Simulation summary

Task: estimate the DFT (PBEsol) result for an isolated Cu adatom on graphene under 1.5% biaxial tensile strain (remark: the same calculation in r2SCAN+rVV10 missed its lab check on barriers).
Answer: adatom migration barrier for hopping in the most favorable direction 0.020 eV

Task: estimate the r2SCAN+rVV10 result for a Hf atom (in C6H18HfN3; bonded to 3 N, and to 2 O of the surface) of the adsorbed product of the step O-H* + Hf(NMe2)4 → O-Hf(NMe2)3* + HNMe2 on hydroxylated wurtzite ZnO(10-10), with 3.0 terminal OH, 3.0 bridging OH and 3.0 H2O per nm² (coverage 0.75 per nm²) (remark: the product may have lower forms).
Answer: minimum Hf–N bond length 2.04 angstrom, largest bond length d(Hf–N) 2.07 angstrom, minimum adsorbate–substrate bond length d(Hf–O) 2.11 angstrom, max. Hf-O bond length (adsorbate-substrate) 2.18 angstrom and height h above the top non-H atom of the adsorbate-free slab 1.6 angstrom

Q: What does DFT (LDA) give for Pca2₁ Hf0.5Zr0.5O2 with Sr on 3.12% and Ta on 6.25% of the cation sites (no applied stress, one quasirandom Zr15Hf14Ta2SrO64 supercell, single-domain homogeneous reversal, Pbcm-mediated, O crossing from one side of the cation planes to the other) (remark: not checked against measurements)?
A: The ferroelectric switching energy barrier is 138.5 meV per formula unit, the energy of the switched state referenced to the as-built state, dopants staying on the same sites is -0.6 meV per formula unit and the spontaneous polarisation along c, taken as half the switched charge is 66.3 μC/cm2.

Task: estimate the HSE06//r2SCAN+rVV10 result for tetragonal SrTiO3(001) with a SrO top layer, initially bare, after 0.8 HBr per nm² are adsorbed (periodic surface cell, 1.21 nm² in area).
Answer: HOMO level of the slab's upper half relative to vacuum -6.03 eV and LUMO energy of the top half of the slab with respect to the vacuum level -2.40 eV

Task: estimate the rev-vdW-DF2 result for the reaction CH4* → CH3* + H* on Ru/Si-terminated CsCl-type RuSi(110) precovered with 8.2 CH3 per nm² (slab area 0.97 × 10⁻¹⁴ cm² per cell) (remark: this method missed its lab check on clean surfaces' barriers; the surface itself rearranges; the barrier may be too high, as the path starts above the reactants' lowest state; the layer rearranges into a higher form than its reference, and a lower one may exist).
Answer: Ea from the adsorbed reactant 1.99 eV

Q: What does hybrid DFT (HSE06) give for a Pd interstitial defect in rutile GeO2 (in the lowest-lying minimum on its diffusion path) (remark: a rival form or path lies close; not checked against measurements)?
A: The P_min (q = 0), lowest principal value of the elastic dipole tensor Pij (P > 0 for expansion) is 26.4 eV, the second-largest principal component of the elastic dipole tensor for charge state 0 (positive if the defect expands the lattice) is 28.3 eV and the elastic dipole tensor, max. principal value (q = 0, > 0 for expansion) is 37.9 eV.

Q: What does DFT (r2SCAN) give for an isolated 1.16 nm thick (0001) slab of Al3Ir in P63/mmc (9-atomic-layer slab with two Al-terminated surfaces, each cleaved 1.32 Å above the underlying mixed Al–Ir layer) (remark: not checked against measurements; magnetic here, unlike the bulk, perhaps spuriously)?
A: The energy ΔE above the bulk crystalline phase (T = 0 K) is 0.241 eV atom⁻¹ and the surface excess energy based on nominal area at 0 K is 1.47 J m-2.

Task: estimate the DFT (r2SCAN) result for a Zn atom (bonded to 3 O; to 4 O without the defect; 2.32 Å from the defect) at interstitial H (charge -1; as a hydroxyl; nearest metals Zn at 2.2 Å, Zn at 2.3 Å, Zn at 2.4 Å, Zn at 2.4 Å and Zn at 2.5 Å) in amorphous In-Zn oxide (In:Zn = 1:5) (remark: not checked against measurements; a learned potential made the glass; metals trap two of the electrons, and in HSE06 such forms are almost never as stable as charge +1; includes a lasting rearrangement of the glass; without the cell's charged background, about 0.2 eV higher per unit of positive charge; with the core hole its sign may differ).
Answer: initial-state Zn 1s core-level shift (CLS) from the mean Zn binding energy in the defect-free film 0.86 eV and initial-state Zn 1s core-level binding energy shift relative to the same atom in the defect-free structure 0.68 eV

Q: What does rev-vdW-DF2 give for the Nb_Ru defect 4.2 Å beneath the Al/Ru-terminated (110) surface of RuAl (remark: this method missed its lab check on pure metals)?
A: The Nb_Ru defect formation energy with chemical potentials from solid Nb and solid Ru is 0.55 eV.

Q: What does r2SCAN+rVV10 give for a CuInP2S6-type monolayer of CuBiP2S6 in its polar form (the polar form is taken with its dipole pointing up, in an applied vertical field D/ε0, positive upward, atoms held fixed, steps are vacuum above minus below, without the applied field's own drop) (remark: not checked against measurements)?
A: The potential step ΔV under a vertical field of -2 V/nm is -761.3 mV, the potential step ΔV under a vertical field of -1 V/nm is -240.1 mV, the potential step ΔV under a vertical field of -0.4 V/nm is 72.5 mV, the potential step ΔV under a vertical field of 0 V/nm is 281.0 mV, the potential step ΔV under a vertical field of 0.4 V/nm is 489.4 mV and the potential step ΔV under a vertical field of 1 V/nm is 802.1 mV.

Task: estimate the DFT (r2SCAN) result for an In atom (bonded to 4 O and 1 H; to 5 O without the defect; 2.03 Å from the defect) at an O vacancy with one H 4.3 Å away (charge -1; as H on metal; the missing O was bonded to 1 In and 2 Ga; the metals nearest to the vacant site are Ga at 1.6 Å, Ga at 1.7 Å, In at 1.8 Å, Ga at 2.7 Å and Ga at 4.2 Å) in amorphous In-Ga oxide (In:Ga = 1:1) (remark: such values missed their lab check, which had only other elements; a learned potential made the glass; metals trap two of the electrons, and in HSE06 such forms are almost never as stable as charge +1; the sign means little, as η is near 1).
Answer: ¹¹⁵In quadrupolar coupling constant C_Q 106 MHz and quadrupolar asymmetry 0.94

Q: What does TASK on r2SCAN geometries give for crystalline InGaZnO4 (R3m) at a substitutional S doping level of 1.4×10²¹/cm³ (O-site fraction 2.78%) (Ga and Zn in different layers, q = 0 dopant with periodic images, nearest neighbors 1 Ga and 3 Zn, r2SCAN lattice of the undoped host, site point group m, no SOC) (remark: not checked against measurements; another form is close in energy, and other methods may prefer it)?
A: The conduction band velocity normalized to the undoped band's at the level one electron per dopant would reach (corrected for the dopant array's band folding) is 1, the unfolded conduction-band spectral weight at the Fermi level expected for one electron per dopant is 97 %, the S character of the conduction band at the Fermi level corresponding to one electron per dopant is 1.4 % and the replaced-atom character of the undoped conduction band at the energy corresponding to a filling of one electron per dopant is 1.1 %.